compound & case & method & remark & result \\
\hline
H-saturated Si(100)-2×1 (two H per dimer, one on each Si) & band of the antisymmetric C-H stretch of CH3 bonded to N (mixed with the antisymmetric C-H stretch of CH3 bonded to C; the higher in wavenumber of 2 such; 2 modes per cell) at the reacting site after the step Si-H* + Mo(NtBu)2(NMe2)2 → Si-Mo(NtBu)2(NMe2)* + HNMe2, 1.2 nm² cell & DFT-PBEsol & not checked against measurements; the product may have lower forms; rough, from few k-points & in-plane IR intensity per cell (x + y) 11 km/mol \\
SiO$_{2}$(101) (α-cristobalite, 4.9 single silanols/nm²) & band of the antisymmetric C-H stretch of CH2 bonded to C and Mo (one mode per cell) at the reacting site after the step O-MoCl4* + BEt3 → O-MoEtCl3* + BEt2Cl (earlier: MoCl5 binds at O-H and loses Cl as HCl), 1.6 nm² cell & rev-vdW-DF2 & not checked against measurements; the product may have lower forms & out-of-plane IR intensity per cell 0.0 km/mol \\
H-saturated Ge(100)-2×1 (two H per dimer, one on each Ge) & band of the rock of CH3 bonded to N (mixed with the antisymmetric N-C stretch of CH3 bonded to N; the 3rd highest in wavenumber of 3 such; one mode per cell) at the reacting site after the step Ge-H* + SiMe3(NMe2) → Ge-NMe2* + SiHMe3, 1.3 nm² cell & DFT-PBEsol & not checked against measurements; the product may have lower forms & out-of-plane IR intensity per cell 0.1 km/mol \\
hydroxylated m-HfO$_{2}$($\bar{1}$11) (2.3 terminal OH and 2.3 μ-OH per nm²) & band of the bend of OH bonded to Al and Hf (the higher in wavenumber of 2 such; one mode per cell) at the reacting site after the step O-H* + AlMe3 → O-AlMe2* + CH4, 1.3 nm² cell & DFT-PBEsol & not checked against measurements; the product may have lower forms & out-of-plane IR intensity per cell 78 km/mol \\
hydroxylated α-Al$_{2}$O$_{3}$(0001) (15.3 bridging OH/nm²) & band of the bend of OH bonded to two Al (mixed with the Si-O stretch of O bonded to two Al and Si; the higher in wavenumber of 2 such; 7 modes per cell) at the reacting site before the step O-SiMe3* + ZnEt2 → O-ZnEt* + SiMe3Et (earlier: SiMe3(NMe2) binds at O-H and loses NMe2 as HNMe2), 1.4 nm² cell & DFT-PBEsol & not checked against measurements; rough, from few k-points & in-plane IR intensity per cell (x + y) 1300 km/mol \\
β-Si$_{3}$N$_{4}$(0001) with surface densities of 6.0 nm⁻² for NH$_{2}$ and 6.0 nm⁻² for NH & band of the bend of NH bonded to two Si (the higher in wavenumber of 2 such; 3 modes per cell) at the reacting site before the step N-H* + HfBr4 → N-HfBr3* + HBr, 1.5 nm² cell & rev-vdW-DF2 & not checked against measurements & out-of-plane IR intensity per cell 34 km/mol \\
a-InGaZnO$_{4}$ surface at a coverage of 6.9 OH/nm² & band of the bend of OH bonded to Al and In (the higher in wavenumber of 2 such; one mode per cell) at the reacting site after the step O-H* + AlMe3 → O-AlMe2* + CH4, 1.2 nm² cell & DFT-PBEsol & not checked against measurements; one small patch, and a learned potential made the glass; the product may have lower forms & out-of-plane IR intensity per cell 67 km/mol \\
Mo(110) (clean) & band of the bend of CH bonded to two C and two Mo (mixed with the C-C stretch of CH bonded to two C and Mo; C-C stretch of CH bonded to two C and two Mo; the 2nd highest in wavenumber of 7 such; one mode per cell) at the reacting site after the step RuCp2 → Ru(C5H5)* + C5H5*, 1.1 nm² cell & rev-vdW-DF2 & not checked against measurements; the product may have lower forms & out-of-plane IR intensity per cell 0.0 km/mol \\
AlN(10-10), with one NH2 on each top Al and one H on each top N & band of the bend of NH bonded to three Al (the highest in wavenumber of 4 such; one mode per cell) at the reacting site after the step N-H* + HfCl4 → N-HfCl3* + HCl, 0.9 nm² cell & DFT-PBEsol & not checked against measurements; the product may have lower forms & out-of-plane IR intensity per cell 0.3 km/mol \\
Ru(0001) (clean) & band of the symmetric C-H stretch of CH3 bonded to N (one mode per cell) at the reacting site after the step NMe2* → NMe* + CH3* (earlier: NMe2 is adsorbed alone), 1.0 nm² cell & DFT-PBEsol & not checked against measurements; the product may have lower forms & out-of-plane IR intensity per cell 11 km/mol \\